Simulation summary

[r2SCAN+rVV10 with HSE06 band edges] HgMg3Te4 (space group P-43m, no. 215), interstitial H atom, at the allowed chemical potentials that minimize its formation energy: E_form (EF at midgap) = 1.55 eV
[r2SCAN with HSE06 band edges] Zn3MgS4 (space group I-42m, no. 121), Mg-site vacancy (remark: further charges may be stable): ZPL energy for electron capture by the -1 charge state = 2.03 eV, relaxation energy E_rel (electron capture, initial charge -1) = 0.46 eV, average phonon energy ⟨ħω⟩ for electron trapping at a defect of charge -1 = 25 meV, lower bound to the Huang-Rhys S factor for electron capture at a centre in charge state -1 = 18.4, classical barrier for nonradiative electron capture in the -1 charge state = 1.36 eV, luminescence band maximum for radiative capture of an electron by the defect with charge -1 = 1.58 eV